compound & space group & functional & result \\
\hline
monoclinic CaAc2B10O19 & C2, #5 & r²SCAN & average QTAIM atomic volume of Ca 12.4 Å^3; average QTAIM atomic volume of Ac 20.7 Å^3; average QTAIM atomic volume of B 1.3 Å^3; average QTAIM atomic volume of O 14.2 Å^3 \\
monoclinic TlSmP2Se6 & P21, #4 & r2SCAN+rVV10 & P–Se nearest-neighbor distance 2.13 Å; Sm–Se nearest-neighbor distance 3.03 Å; Tl–Se nearest-neighbor distance 3.23 Å \\
monoclinic KHS3 & P21, #4 & r²SCAN & average K Bader charge 0.84 e; average H Bader charge 0.14 e; average S Bader charge -0.33 e \\
triclinic CuTa2F12 & P-1, #2 & r2SCAN+rVV10 & density of states effective mass for electrons 29 mₑ; CB effective density of states at room temperature 3.9e+21 per cm³; CB1–CB2 separation within the CBM spin channel 2.99 eV; energy separation to the opposite-spin conduction band minimum 3.00 eV; hole density-of-states effective mass 22 mₑ; valence band effective density of states N_v at room temperature 2.5e+21 per cm³ \\
hexagonal CaRh6SiSb3 & P-6m2, #187 & r²SCAN & ρλ figure of merit along the worst transport axis 28.1 ×10⁻¹⁶ Ω m² \\
monoclinic SrRh3P3 & C2/m, #12 & r²SCAN & Drude plasma energy ħΩ_p 2.85 eV; root-mean-square Fermi velocity 3.88 ×10⁵ m/s; interconnect figure of merit ρλ 25.7 ×10⁻¹⁶ Ω m²; min. plasma freq. 2.01 eV; maximum plasma energy ħω_p 3.87 eV; product of resistivity and electron mean free path along the most favourable axis 14.3 ×10⁻¹⁶ Ω m² \\
orthorhombic TlFeO2Br2 & Pmm2, #25 & r2SCAN+U+rVV10 shifted to the HSE06 gap & RI at 589 nm (along a) 2.55; refractive index along the b axis at 589 nm 2.35; n (E ∥ c, λ = 589 nm) 2.52 \\
orthorhombic CuAsS2 & Pnma, #62 & r2SCAN+rVV10 & electric field gradient V_zz at Cu -1.33 ×10²¹ V/m²; η of the EFG at Cu 0.83; magnitude of e²qQ/h at the Cu site 7.07 MHz; highest pure quadrupole resonance frequency of copper 3.92 MHz; electric field gradient V_zz at As -18.7 ×10²¹ V/m²; η of the EFG at As 0.00 \\
monoclinic AgPuO4 & C2/m, #12 & r2SCAN+U & ρλ figure of merit along the worst transport axis 229 ×10⁻¹⁶ Ω m² \\
tetragonal Rh5PdGa4 & P4/mmm, #123 & r²SCAN & Ga 4p electron count per atom (filled states) 2.0; Ga 4p-band center vs. E_F (occupied states) -4.62 eV \\
hexagonal TmPdZn & P-62m, #189 & r²SCAN & B_0 103 GPa \\
tetragonal ordered PdIn0.5Al0.5 & P4/mmm, #123 & r²SCAN & reflectance at 450 nm 46 %; reflectance at 550 nm 43 %; reflectance at 633 nm 50 %; reflectance at 650 nm 56 % \\
tetragonal Sr2TiRuO6 & P4/mmm, #123 & r²SCAN & unscreened Drude plasma energy 2.41 eV; smallest principal Drude plasma energy ħω_p 0.56 eV; lowest-energy plasmon 1.22 eV; spectral width of the transmission window above the plasmon 1.20 eV; solar absorptance α_s (opaque) 72 %; T_lum (film thickness 10 nm) 70 % \\
NaPuSn2Br8 & P-1 & HSE & calculated minimum direct band gap 2.82 eV \\
monoclinic CsTl2NpCl6 & P21/c, #14 & r2SCAN+U & Cs 5p electron count per atom (filled states) 6.0; DOS-weighted average of E − E_VBM over occupied Cs 5p states -8.16 eV; Tl 6s electron count per atom (filled states) 1.9; DOS-weighted average of E − E_VBM over occupied Tl 6s states -4.44 eV; Tl 6p electron count per atom (filled states) 0.7; Np 6d electron count per atom (filled states) 1.6 \\
orthorhombic Ba7SbSe5 & Cmcm, #63 & r2SCAN+rVV10 & net magnetic moment μ 0.08 μB per atom \\
Zn2Fe3CrO8 & R-3m & GW (G0W0@r2SCAN) & calculated energy gap 2.14 eV \\
C16H22CuN4O10 & P-1 & r2SCAN+rVV10 & splitting between the top valence band and the next same-spin band 0.24 eV; energy distance to the opposite-spin VBM 0.23 eV \\
trigonal K3LiBe2H8 & P-3m1, #164 & r²SCAN & electron effective mass 0.64 mₑ \\
YCo2ZnGe2 & P-3m1 & r²SCAN & average Y Bader charge 1.69 e; average Co Bader charge -0.31 e; average Zn Bader charge 0.32 e; average Ge Bader charge -0.69 e \\
rhombohedral K4CaPu3O8 & R-3m, #166 & r²SCAN & calculated energy gap E_g in the insulating spin channel 4.65 eV \\
rhombohedral Li4Sc3USe8 & R-3m, #166 & r²SCAN & formation energy -1.75 eV/atom \\
orthorhombic RbKAgAs & Ama2, #40 & r2SCAN+rVV10 & m_h* (∥ b) 2.6 mₑ; hole effective mass along the a axis 3.3 mₑ; m_h* (∥ c) 9.9 mₑ \\
cubic Rb4BaMn3F12 & Im-3m, #229 & r2SCAN+U & η of the EFG at Mn 0.00; magnitude of e²qQ/h at the Mn site 47.9 MHz; highest pure quadrupole resonance frequency of manganese 14.4 MHz \\